Computed values

With BKS (force field), we obtain for SiO₂ (silica) (I4₁/amd) (under 1.5 GPa) an enthalpy difference with respect to the Fd3̄m structure of -255.5 meV atom⁻¹.